Computed values

Q: What does HSE06 give for a Co atom occupying an Al lattice site in α-Al2O3 (charge -1, spin 3/2, about C3 symmetry, nucleus: Al with 6 O at 1.86 to 1.98 Å, 3.44 Å from the atom with the most spin, mean of 3 alike) (remark: the isotropic part lacks core polarization)?
A: The a_iso(²⁷Al) is 0.76 MHz and the ²⁷Al dipolar hyperfine coupling b (A_∥ = a_iso + 2b) is 0.52 MHz.

Task: estimate the DD-PBE0 on HSE06 geometries result for a defect pair of a N self-interstitial and a B atom occupying an Al lattice site in wurtzite AlN (charge 0, spin 1/2, about Cs symmetry, nucleus: Al with 4 N at 1.86 to 1.88 Å, 2.93 Å from the atom with the most spin) (remark: the isotropic part lacks core polarization).
Answer: a_iso(²⁷Al) -10.2 MHz and ²⁷Al dipolar hyperfine coupling b (A_∥ = a_iso + 2b) 0.51 MHz